Calculations on the Si dangling bond with one back bond each to Ge, O and Si near the SiO₂/Si₀.₅Ge₀.₅(001) interface (Si₀.₅Ge₀.₅ strained to Si) (0.7 Å into the Si0.5Ge0.5 from interface 2, total charge +1, reaction: Si-H → bare Si + H in a nearby bond) with HSE (remark: one path at one site in one model; this method missed its lab check) yield an energy of the transition state relative to the neutral passivated site alone and a hole at the valence edge of Si0.5Ge0.5 of 2.66 eV.